[HSE06-D3(BJ)//r2SCAN+rVV10] fluorinated (-111)-oriented slab of monoclinic ZrO2 with 18.0 × 10¹⁴ fluorine atoms per cm², reaction Zr* + 4 F* + 2 CH4(g) → Zr vacancy + ZrF2(CH3)2(g) + 2 HF(g) at a top Zr atom (originally bonded to 6 F; already out on the surface, 6.4 Å from its lattice site), with surface reconstruction, 1.33 nm² surface cell (remark: r2SCAN+rVV10 missed its lab check on which materials etch; the surface has many rebuilt forms, and lower ones may exist; the surface is metastable, as it has a lower form): net reaction energy per atom removed = 7.08 eV
[ωB97M-V//r2SCAN+rVV10] five-coordinate site of α-AlF3(01-12), reaction Al* + 3 F* + 2 Htfac(g) → Al vacancy + AlF(tfac)2(g) + 2 HF(g) (tfac = trifluoroacetylacetonate) at a top Al atom (originally bonded to 5 F), cell area 1.92 nm² (remark: r2SCAN+rVV10 missed its lab check on which materials etch): net reaction energy per atom removed = 4.31 eV
[r2SCAN+rVV10] GaF3(01-12) surface at its five-coordinated site, reaction Ga* + 3 F* + 2 N2H4(g) → Ga vacancy + GaF3(N2H4)2(g) at a top Ga atom (originally bonded to 5 F), cell area 2.01 nm² (remark: not checked against measurements): net reaction energy per atom removed = 1.80 eV
[rev-vdW-DF2//r2SCAN+rVV10] fluorinated (110) surface of rutile SnO2 bearing 9.3 F atoms per nm², reaction Sn* + 4 F* + 4 H2(g) → Sn vacancy + SnH4(g) + 4 HF(g) at a top Sn atom (originally bonded to 5 O and 1 F), cell area 1.29 nm² (remark: r2SCAN+rVV10 missed its lab check on which materials etch; sensitive to the slab's thickness; the last uptake includes an O atom's return to its site): net reaction energy per atom removed = 6.08 eV